With DFT (r2SCAN), we obtain for the (010) surface plane of Zn3SSe2 in Cc (17.6 Å film) an E_vac − E_CBM of 3.70 eV. Calculations on the (010) surface plane of In2F3 in C2/m (6.5 Å film) with hybrid DFT (HSE06) yield an E_vac − E_CBM of 3.64 eV. With hybrid DFT (HSE06), we obtain for the (010) surface plane of Cs6AlSb3 in P2_1/m (6.4 Å film) an E_vac − E_CBM of 1.32 eV. With DFT (r2SCAN), we obtain for the (110) surface plane of TlCl (thallium chloride) in Fm-3m (11.2 Å film) an E_vac − E_CBM of 3.07 eV. With rev-vdW-DF2, we obtain for a sheet of ordered SnS0.5Se1.5 in Pmn2_1 (1 layer) (remark: doubtful) an E_vac − E_CBM of 5.45 eV. Calculations on the (100) surface plane of KAgInCl6 in C2 (13.8 Å film) with TM yield an E_vac − E_CBM of 6.47 eV. With DFT (LDA), we obtain for the (11-20) surface plane of InGaNAs in R3m (3.7 Å film) an E_vac − E_CBM of 3.98 eV. Calculations on the (010) surface of Cs2NaVO4 in P21/m (6.1 Å film) with DFT (PBEsol) yield an E_vac − E_CBM of 1.05 eV. With DFT (PBEsol), we obtain for the (100) surface of ZnO in Pbca (8.2 Å film) an E_vac − E_CBM of 4.43 eV. Measurements on ZnO (wurtzite, P63mc) find an electron affinity of 4.35 eV. With TASK, we obtain for the (11-20) surface plane of WMoAl2N4 in P3m1 (4.5 Å film) an E_vac − E_CBM of 2.66 eV. Calculations on a sheet of Nb2W2O11 in R-3m (2 layers) with HSE06+D3 yield an E_vac − E_CBM of 6.36 eV. Calculations on a sheet of W3Mo2S7Se3 in Cm (1 layer) with HSE06+D3(BJ) (remark: doubtful) yield an E_vac − E_CBM of 3.63 eV. Calculations on the (10-10) surface plane of RbLi2SbBr6 in R-3 (7.9 Å film) with hybrid DFT (HSE06) yield an E_vac − E_CBM of 4.28 eV. With DFT (PBEsol), we obtain for the (11-20) surface plane of InAl3BAs5 in R3m (7.9 Å film) an E_vac − E_CBM of 4.24 eV. Calculations on the (110) surface plane of MgZnSi2O6 in C2/c (12.9 Å film) with HSE12 yield an E_vac − E_CBM of 2.81 eV. Calculations on the (100) surface plane of CdAs2 (cadmium diarsenide) in Pna2_1 (10.3 Å film) with PBEsol+D3(BJ) yield an E_vac − E_CBM of 3.62 eV. With PBEsol+D3(BJ), we obtain for a sheet of Sb4S2SeTe3 in Cm (1 layer) (remark: doubtful) an E_vac − E_CBM of 5.19 eV. With DFT (PBEsol), we obtain for the (001) surface plane of NbGaF6 in Fm-3m (4.5 Å film) an E_vac − E_CBM of 4.16 eV. Calculations on a (111) film of Cs2MnBr6 (about 12 Å thick (on the ordered crystal's own axes), with Tl for the outermost Cs) with N12-SX yield an E_vac − E_CBM of 5.24 eV. With DFT (PBEsol), we obtain for the (110) surface plane of KTaO3 (potassium tantalate) in C2/c (7.8 Å film) an E_vac − E_CBM of 1.74 eV. Calculations on the (010) surface plane of ScTaCo2Bi2 in Pmn2_1 (8.6 Å film) with DFT (PBEsol) yield an E_vac − E_CBM of 4.19 eV. With DFT (r2SCAN), we obtain for the (110) surface plane of FrAt (francium astatide) in Pm-3m (16.5 Å film) an E_vac − E_CBM of 1.91 eV. With DFT (PBEsol), we obtain for the (11-20) surface plane of AgInSe2 (silver indium selenide) in P3m1 (4.3 Å film) an E_vac − E_CBM of 3.92 eV. Calculations on the (100) surface plane of BaAgSF in P4/nmm (12.6 Å film) with HISS yield an E_vac − E_CBM of 2.01 eV.